Computed values

SnSi2C3 (Imm2), neutral C vacancy (4-fold site), 30-atom cell, from the pure elements by MS2 (remark: doubtful: it includes the strain energy of another functional's geometry) -> E_f 2.02 eV
TaNb₃C₄ (P6̄m2, No. 187), neutral Nb self-interstitial, 32-atom cell, from the pure elements by DFT (PBE) -> E_f 4.21 eV
Sn₄Ge₂SeTe₅ (P3m1, No. 156), neutral antisite Ge on the Te sublattice (site 1 of 5), 36-atom cell, from the pure elements by MACE-MPA-0 (machine-learned potential) -> E_f 1.28 eV
Hf₂S (P6₃/mmc, No. 194), neutral Hf-site vacancy, 24-atom cell, Hf-rich by DFT (PBEsol) -> E_f 3.14 eV
ScGa₃O₆ (Cm, No. 8), neutral Ga-site vacancy (site 1 of 3), 30-atom cell, from the pure elements by DFT-LDA (remark: doubtful: it includes the strain energy of another functional's geometry) -> E_f 9.31 eV
TaMoSe₄ (P6̄m2, No. 187), neutral Se-site vacancy (next to 3 Ta), 24-atom cell, from the pure elements by rev-vdW-DF2 -> E_f 2.62 eV
TaNbW₂S₈ (Imm2, No. 44), neutral S-site vacancy (site 2 of 4), 24-atom cell, from the pure elements by DFT (r2SCAN) (remark: doubtful: it includes the strain energy of another functional's geometry) -> E_f 2.45 eV
Na2WO4 (Fd-3m), neutral W vacancy, 56-atom cell, from the pure elements by vdW-DF-C09 (remark: doubtful: it includes the strain energy of another functional's geometry) -> E_f 16.87 eV
Li6ZnO4 (P42/nmc), neutral H interstitial, 44-atom cell, from the pure elements by DFT-LDA (remark: doubtful: it includes the strain energy of another functional's geometry) -> E_f 1.94 eV
InGa₅N₆ (Cm, No. 8), neutral N-site vacancy (site 2 of 6), 36-atom cell, from the pure elements by DFT (PBEsol) -> E_f 3.83 eV
Ga₅Al₂PAs₆ (R3m, No. 160), neutral P self-interstitial, 42-atom cell, from the pure elements by DFT (PBE) -> E_f 2.86 eV
InAlPAs (P3m1, No. 156), neutral antisite Al on the In sublattice, 36-atom cell, from the pure elements by DFT (PBE) (remark: doubtful: it includes the strain energy of another functional's geometry) -> E_f -1.03 eV
B2NP (Cm), neutral N interstitial, 36-atom cell, from the pure elements by DFT (PBEsol) -> E_f 2.35 eV
ZrTaCN (R3m, No. 160), neutral interstitial H atom, 28-atom cell, from the pure elements by DFT (PBE) -> E_f 1.62 eV
Ge₂PbC₃ (P3m1, No. 156), neutral C-site vacancy (site 2 of 3), 24-atom cell, from the pure elements by DFT (r2SCAN) -> E_f -2.56 eV
InScZnO4 (R3m), neutral F interstitial, 28-atom cell, from the pure elements by SevenNet-l3i5+D3(BJ) (machine-learned potential) -> E_f -1.80 eV